Compound, System, Method, Remark, Result
α-cristobalite SiO₂(101) (4.9 single silanols per nm²) with adsorbed PF₅, molecularly adsorbed at 0.61 per nm², HSE06-D3//r²SCAN+rVV10, "the same calculation in r2SCAN+rVV10 missed its lab check; at best metastable, as a reacted form is lower in r2SCAN+rVV10", "E_slab+ads − E_slab − E_ads,free -0.52 eV"
H2S adsorbed on bare zinc-blende ZnS(110), molecularly adsorbed at 0.82 per nm², r²SCAN+rVV10, this method missed its lab check, "E_slab+ads − E_slab − E_ads,free -0.84 eV"
SiH2Cl2 adsorbed on Si-terminated C54-TiSi2(111) precovered with 8.8 Si per nm², 1.36 nm² cell, rev-vdW-DF2, this method missed its lab check on clean surfaces, chemisorption or physisorption energy (negative if bound) -0.36 eV
"SiF₃/Cu(111), clean surface", molecularly adsorbed at 1.14 per nm², rev-vdW-DF2, the same calculation in r2SCAN+rVV10 missed its lab check, "E_slab+ads − E_slab − E_ads,free -2.26 eV"
"ZrCl₄/Si(111):Cl, with each top-layer Si bonded to a single Cl", molecularly adsorbed at 0.87 per nm², ωB97M-V//r²SCAN+rVV10, not checked against measurements, "E_slab+ads − E_slab − E_ads,free -0.39 eV"
SiHF₃ on Mo(111), -, RPBE//rev-vdW-DF2, "the same calculation in rev-vdW-DF2 missed its lab check; some starts fell apart, so it may be short-lived", "chemisorption or physisorption energy (negative if bound) 0.13 eV; reaction energy to form it from the gases HF, SiH₄ and H₂ -3.39 eV"
"GaMe3 adsorbed on hydroxylated monoclinic HfO2(-111), with 2.3 terminal OH and 2.3 bridging OH per nm²", molecularly adsorbed at 0.76 per nm², RPA@PBEsol//r²SCAN+rVV10, not checked against measurements, "E_slab+ads − E_slab − E_ads,free -1.10 eV"
"AlMe3 adsorbed on GaN(0001), with three F for every four top Ga atoms", molecularly adsorbed at 0.95 per nm², rev-vdW-DF2//r²SCAN+rVV10, "not checked against measurements; the slab has an unscreened polarization field; counts from the monomer, though the vapour can be largely dimers; at best metastable, as a reacted form is lower in r2SCAN+rVV10; a bond of the surface opens", "E_slab+ads − E_slab − E_ads,free -2.96 eV"
hexafluoroacetylacetone (enol) adsorbed on bare Rh(111), molecularly adsorbed at 1.01 per nm², r²SCAN+rVV10, this method missed its lab check, "E_slab+ads − E_slab − E_ads,free -2.51 eV"
"RuCp2 adsorbed on amorphous Si2N2O with 1.7 NH2, 3.4 OH and 3.4 NH per nm²", molecularly adsorbed at 0.85 per nm², rev-vdW-DF2//r²SCAN+rVV10, "not checked against measurements; one small patch, and a learned potential made the glass; the surface is metastable, as it has a lower form", "E_slab+ads − E_slab − E_ads,free -0.66 eV"
"BuNH2 adsorbed on TiN(111), with a full layer of O in the places of the next N, and H on one O in three", molecularly adsorbed at 1.08 per nm², vdW-DF2, "not checked against measurements; an idealized termination; at best metastable, as a reacted form is lower in r2SCAN+rVV10", "E_slab+ads − E_slab − E_ads,free -0.94 eV"
CO on AlN(0001) with the top Al atoms 75% NH₂- and 25% NH₃-covered, molecularly adsorbed at 1.00 per nm², ωB97M-V//r²SCAN+rVV10, not checked against measurements; the slab has an unscreened polarization field, "E_slab+ads − E_slab − E_ads,free -0.14 eV"
"Ti₅Si₃(0001) slab, Si/Ti-terminated, with adsorbed atomic I", -, rev-vdW-DF2, this method missed its lab check; the program warned about an electronic state, chemisorption or physisorption energy (negative if bound) -4.08 eV; formation energy with HI(g) and H₂(g) as reference states -2.96 eV
"HF adsorbed on 4H-SiC(000-1), with one H on each top C atom", "coverage 1.02 per nm², intact", ωB97M-V//r²SCAN+rVV10, not checked against measurements, "E_slab+ads − E_slab − E_ads,free -0.17 eV"
"GaMe3 adsorbed on fluorinated β-Ga2O3(010), with 2.9 terminal F and 8.7 bridging F per nm²", molecularly adsorbed at 0.73 per nm², r²SCAN+rVV10, "not checked against measurements; partly dissociated, with a bond stretched by over 18%; the surface is metastable, as it has a lower form; at best metastable, as a reacted form is lower in r2SCAN+rVV10", "E_slab+ads − E_slab − E_ads,free -1.36 eV"
Al(NMe2)3 adsorbed on bare α-Al2O3(0001), molecularly adsorbed at 0.73 per nm², HSE06-D3//r²SCAN+rVV10, "not checked against measurements; partly dissociated, with a bond stretched by over 18%; counts from the monomer, though the vapour can be largely dimers", "E_slab+ads − E_slab − E_ads,free -6.82 eV"
AlF on Ru(0001), -, r²SCAN+rVV10//rev-vdW-DF2, the same calculation in rev-vdW-DF2 missed its lab check, "chemisorption or physisorption energy (negative if bound) -3.41 eV; E_form (ref. Al(s), HF(g), H₂(g)) -2.96 eV"
SiF2 adsorbed on a free monolayer of MoS2, "coverage 0.72 per nm², intact", rev-vdW-DF2//r²SCAN+rVV10, not checked against measurements, "E_slab+ads − E_slab − E_ads,free -0.30 eV"
"SiH3(NEt2) adsorbed on bare Ge(100), with buckled dimers (p(2×2))", molecularly adsorbed at 0.78 per nm², RPBE-D3//r²SCAN+rVV10, the same calculation in r2SCAN+rVV10 missed its lab check, "E_slab+ads − E_slab − E_ads,free -0.92 eV"
Mo(C₆H₆)₂ on W(110) bearing a (2×1) half layer of O at threefold sites, molecularly adsorbed at 0.88 per nm², vdW-DF2, not checked against measurements, "E_slab+ads − E_slab − E_ads,free -1.10 eV"
Ru(EtCp)2 adsorbed on Al-terminated RuAl(100) precovered with 1.2 (EtCp) per nm², A = 1.61 nm², RPBE//rev-vdW-DF2, the same calculation in rev-vdW-DF2 missed its lab check on clean surfaces; the search may have missed a lower arrangement of the layer, chemisorption or physisorption energy (negative if bound) 0.93 eV; adsorption energy difference from the bare surface (positive if weaker) 0.64 eV
adsorbed HCOOH on bare amorphous InGaZnO₄, molecularly adsorbed at 0.86 per nm², rev-vdW-DF2//r²SCAN+rVV10, "not checked against measurements; one small patch, and a learned potential made the glass; at best metastable, as a reacted form is lower in r2SCAN+rVV10", "E_slab+ads − E_slab − E_ads,free -1.29 eV"
OCHCHCO on Co(0001), -, rev-vdW-DF2, this method missed its lab check, "chemisorption or physisorption energy (negative if bound) -2.09 eV; reaction energy to form it from the gases H₂O, CH₄ and H₂ 3.90 eV"
adsorbed SiF₂I₂ on the Si-terminated (011) facet of PtSi (axes chosen so that b < a < c), -, r²SCAN+rVV10//rev-vdW-DF2, the same calculation in rev-vdW-DF2 missed its lab check, "chemisorption or physisorption energy (negative if bound) -0.55 eV; reaction energy of formation from gaseous HF, SiH₄, HI and H₂ -4.54 eV"